triclinic C12H9ClMnN8 (P-1)
functional: r2SCAN+rVV10
total magnetic moment per atom: 0.00 μB per atom

cubic ZnCuZrSc (F-43m)
functional: r2SCAN
total magnetic moment per atom: 0.27 μB per atom

orthorhombic NiY3 (Pnma)
functional: r2SCAN
total magnetic moment per atom: 0.18 μB per atom

tetragonal Zn2AuTi3 (P4/mmm)
functional: r2SCAN
total magnetic moment per atom: 0.00 μB per atom

hexagonal Mn6HfSi6 (P6/mmm)
functional: r2SCAN
total magnetic moment per atom: 0.00 μB per atom

tetragonal Pt5CoAs (P4/mmm)
functional: r2SCAN
total magnetic moment per atom: 0.00 μB per atom

rhombohedral PbNa3F6 (R3)
functional: r2SCAN
total magnetic moment per atom: 0.00 μB per atom

KFeSiO4 (P63)
functional: r2SCAN+U
total magnetic moment per atom: 0.00 μB per atom